DFT results

Compound; Space group; System; Method; Remark; Formation enthalpy [eV atom⁻¹]; experimental value
rutile-type ZrO₂; P4₂/mnm, tetragonal; -; LDA; doubtful: it includes the strain energy of another functional's geometry; -3.8; ZrO2 (phase not stated): formation enthalpy -1090 kJ/mol (298 K)
Cd1 Cl2; R3̄m, rhombohedral; -; PBE; doubtful: it includes the strain energy of another functional's geometry; -1.1; formation enthalpy -389 kJ/mol (C19, 298 K)
ordered Sc₀.₅In₀.₁₂₅Al₀.₃₇₅N; P2/m, monoclinic; -; PBE; doubtful: it includes the strain energy of another functional's geometry; -1.4; -
InAlB4N6; Cm; -; PBEsol; -; -0.8; -
Al2 As3 B1; P3m1, trigonal; -; PBE; doubtful: it includes the strain energy of another functional's geometry; -0.1; -
N1 Nb1 Ta1; Cm, monoclinic; -; PET-OMAD-S (machine-learned potential); -; -1.1; -
ordered In₀.₃₇₅Ga₀.₃₇₅Al₀.₂₅As; Pm, monoclinic; -; PBEsol; -; -0.3; -
As2 Ga6 P1 Sb3; P31m, trigonal; -; PBE; -; -0.2; -
C1 Si1; P6̄m2, hexagonal; -; LAK; doubtful: it includes the strain energy of another functional's geometry; 0.2; C1 Si1 (β, cubic, F-43m): formation enthalpy -65 kJ/mol (298 K)
C1 Ge1 Si10 Sn4; Cm, monoclinic; -; PBEsol; -; 0.3; -
Al3 Ga1 In2 N1 P5; P31m, trigonal; -; PBE; -; -0.4; -
ordered CdSe₀.₅S₀.₂₅Te₀.₂₅; Pmm2, orthorhombic; -; r²SCAN; -; -0.7; -
ordered Mg₀.₅Cd₀.₅ZnSiO₄; C2, monoclinic; -; MACE-MPA-0+D3(BJ) (machine-learned potential); doubtful: it relaxed to a cell whose proportions differ from the given one's by over 8%; -2.3; -
Ni1 Pd1 Si2; P2₁/m, monoclinic; -; PBE; -; -0.5; -
As3 Br1 Ca6 Cl2; P31m, trigonal; -; PET-OMat-S (machine-learned potential); -; -1.7; -
Ge2 Pb1 Sn1; Pm, monoclinic; -; LDA; -; 0.2; -
ordered Sb₂Se₀.₅STe₁.₅; Cm, monoclinic; -; PBEsol; -; -0.2; -
Ag1 H4 Na1 Pt1; I4̄m2, tetragonal; -; MACE-MPA-0 (machine-learned potential); -; -0.2; -
Hf2SnPbSi4O16; Imm2; -; SevenNet-l3i5 (machine-learned potential); -; -2.3; -
TeSe3; P3121; -; PBE+D3(BJ); -; 0.0; -
Se1 Te1 Zr1; P3m1, trigonal; isolated sheet, 1 layer; vdW-DF-C09; -; -1.1; -
Ga2TeSe; P-6m2; -; PBE+D3(BJ); -; -0.4; -
Ca1 Se2 Te2 Y2; P2/m, monoclinic; -; revPBE; doubtful: it includes the strain energy of another functional's geometry; -1.7; -
Ca3 La5 Sr6; Pm, monoclinic; -; PET-OMAD-S (machine-learned potential); -; 0.1; -